Simulation summary

## monoclinic CrF$_{3}$FeO$_{3}$ (space group No. 12)
GGA-PBE results
magnetic moment per atom: 0.00 μB/atom

## Na3Fe2SbO6 (space group C2/m)
PBEsol+DMFT at 600 K results
magnetic-ion share of the DOS at whichever edge of that gap has the smaller share: 1 %

## monoclinic Cr$_{3}$O$_{10}$V$_{2}$ (space group No. 4)
r²SCAN+U results
max. atomic moment: 2.23 μ_B
magnetization: 0.63 T
energy by which FM order is favored over the best competing order: 3 meV per magnetic atom

## tetragonal VOF (vanadium(III) oxyfluoride) (space group No. 84)
r²SCAN+U results
max. atomic moment: 1.53 μ_B
magnetization: 0.71 T
energy by which FM order is favored over the best competing order: 2 meV per magnetic atom

## AgNbSe2 (space group P63mc)
r²SCAN+rVV10 results
magnetic moment per atom: 0.00 μB/atom

## tetragonal I$_{8}$PdPt (space group No. 80)
r²SCAN+rVV10 results
ΔH$_{f}$: -0.15 eV/atom

## monoclinic O$_{12}$Ru$_{3}$Sr$_{4}$Zr (space group No. 14)
r²SCAN results
remark: the magnetic order is undecided
max. atomic moment: 1.15 μ_B
magnetization: 0.28 T
unsigned degree of spin polarisation at E$_{F}$: 100 %
energy by which FM order is favored over the best competing order: 0.0 meV per magnetic atom

## AlWO4 (space group C2/m), (20-1) surface, against: water
band alignment (HSE06, as a correction to r²SCAN) results
height of the HSE06 conduction band edge above the water reduction level at pH 7: -1.43 eV
HSE06 driving force for water oxidation at pH 7: 2.55 eV
lower of the HSE06 driving forces for hydrogen and oxygen evolution at pH 7: -1.43 eV

## orthorhombic AsClF4 (space group Cmcm)
r²SCAN+D4 results
calculated bandgap energy: 4.43 eV

## triclinic C$_{20}$F$_{5}$O$_{2}$Sb$_{3}$ (space group No. 1)
r²SCAN+rVV10 results
calculated lowest direct bandgap: 0.20 eV

## rhombohedral C$_{2}$GaNaO$_{6}$ (space group No. 148)
r²SCAN results
ΔH$_{f}$: -1.77 eV/atom

## trigonal Co$_{4}$Si$_{3}$Ti$_{3}$ (space group No. 156)
r²SCAN results
magnetic moment per atom: 0.00 μB/atom

## BaAu2Se2 (space group C2/c)
r²SCAN+rVV10 results
ΔH$_{f}$: -0.97 eV/atom

## rhombohedral AgCl$_{3}$Pb (space group No. 161)
r²SCAN+rVV10 results
magnetic moment per atom: 0.00 μB/atom

## Li2Ga2Se3S (space group Pc)
GGA-PBE results
density ρ: 3.78 g/cc
decomposition energy (negative if stable): 1 meV/atom
cohesive energy: 3.37 eV/atom

## orthorhombic Cl$_{4}$FeMn (space group No. 18)
r²SCAN+U results
maximal altermagnetic spin-splitting energy: 0.45 eV
mean altermagnetic spin-splitting energy ⟨ΔE⟩: 0.086 eV
altermagnetic (AM) stabilisation energy ΔE = min(E$_{non}$-AM) − min(E$_{AM}$): 6.7 meV per magnetic atom